{"compound": "insertion Al(SiH3) + H3Si–SiH3 → H3Si–Al(SiH3)–SiH3", "method": "MP2 (Psi4)", "insertion barrier [kJ/mol]": 21.72, "reaction energy [kJ/mol]": -130.35, "singlet-triplet gap of the attacker [kJ/mol]": 126.51}
{"compound": "chemisorbed oxygen on Zr(0001) with -1.3% lattice strain", "method": "PET-MAD (a learned potential)", "O adsorption energy at 1/4 ML [eV]": -7.07, "O adsorption energy from 1/4 to 1/2 ML [eV]": -6.71, "O adsorption energy from 1/2 to 1 ML [eV]": -6.57, "upright O vibration at 1/4 ML [cm⁻¹]": 456}
{"compound": "O-doped Cu Σ9(221) grain boundary (interstitial sites 1 and 2 + small-volume substitutional site)", "method": "r2SCAN (our DFT code, relaxing)", "segregation energy per defect [eV]": -0.86, "boundary energy [J/m²]": -1.28, "excess volume [Å]": 1.51}
{"compound": "As for Si in the film (site 1, with 1 Ti and 3 Si as neighbours) at a contact of amorphous Ti0.50Si0.50 on Si, sample 4", "method": "r2SCAN", "volume added by the dopant [Å³]": 2.05, "energy left once the dopant is taken out [eV]": -3e-05, "volume change left once the dopant is taken out, in size [Å³]": 0.060}
{"compound": "(20-23) grain boundary of ruthenium whose interstitial holes 1 and 3 are both filled by O", "method": "PET-MAD (a learned potential)", "segregation energy per defect [eV]": -1.32, "excess volume [Å]": 0.692}
{"compound": "oxygen on a monolayer of Tc on Mo(110) at +6% strain", "method": "the mean of r2SCAN and BEEF-vdW", "O adsorption energy at 1/4 ML [eV]": -3.68, "O adsorption energy from 1/4 to 1/2 ML [eV]": -3.60, "O adsorption energy from 1/2 to 1 ML [eV]": -2.87, "upright O vibration at 1/4 ML [cm⁻¹]": 367, "energy of swapping the top two layers under oxygen [eV/atom]": -0.070}
{"compound": "Ga_Si at the a-Ti0.50Si0.50/Si contact (plane 5, site 1, 4 Si neighbours, sample 7)", "method": "a tunnelling model on HSE06+SOC", "log10 of the contact resistivity in Ω cm²": -9.37}
{"compound": "Si hopping along O-Si⁴⁺-O in amorphous SiO2, model B (around 112: Si-O-Si 145° and 138°) at +8.0% strain", "method": "PET-MAD (a learned potential)", "energy change in the hop [eV]": -0.856, "migration barrier [eV]": 1.69}
{"compound": "Σ5(310) CSL boundary in Mo decorated with C at interstice no. 2", "method": "PET-MAD (a learned potential)", "segregation energy per defect [eV]": -2.15, "excess volume [Å]": 0.369}
{"compound": "insertion AlCl + H3Sn–PH2 → H3Sn–AlCl–PH2", "method": "HSE06 (PySCF)", "binding energy of the complex [kJ/mol]": 14.11, "insertion barrier [kJ/mol]": 45.07, "reaction energy [kJ/mol]": -116.80}
{"compound": "sulfur replacing silicon at site 2, surrounded by 5 Ti, 2 Ge and 1 Si, in an amorphous Ti0.50(Si,Ge)0.50 film contacting Si0.5Ge0.5 (sample 22)", "method": "r2SCAN (VASP, relaxed)", "segregation energy from the bulk [eV]": -3.01, "shift of the electron barrier [eV]": 0.0667, "volume added by the dopant [Å³]": -1.19}
{"compound": "Σ9(221) copper bicrystal whose boundary holds sulfur at the small-volume substitutional site and carbon at both the large-volume substitutional site and interstitial positions 1 and 3", "method": "r2SCAN (CP2K, on a learned potential's structure, mesh ang: 28, transmission mesh ang: 130)", "specific resistance [fΩ m²]": 2.095}